First-principles data

crystal & space group & system & method & remark & result \\
\hline
BaLa2Cu & P4mm & on the lattice of BaLa2Ag & AM05 & - & density of electronic states g(E) within roughly 0.2 eV on either side of the Fermi level 1.320 states/eV per atom; mean carrier speed at the Fermi energy 2.714 10⁵ m/s \\
intermetallic Ta3Rh5 & Amm2 & lattice parameters set to Mo3Rh5 values & DFT-HSE06 & doubtful: the average over energy may be far from the value at the Fermi level itself, and can even change the other way & density of electronic states g(E) within roughly 0.2 eV on either side of the Fermi level 0.509 states/eV per atom \\
GaWCN & P3m1 & lattice parameters set to AlWCN values & MS2 & - & density of electronic states g(E) within roughly 0.2 eV on either side of the Fermi level 0.226 states/eV per atom; mean carrier speed at the Fermi energy 4.672 10⁵ m/s \\
intermetallic Cu6MgAl & Fm-3m & lattice parameters set to Pt6MgAl values & DFT-r2SCAN & - & density of electronic states g(E) within roughly 0.2 eV on either side of the Fermi level 0.330 states/eV per atom \\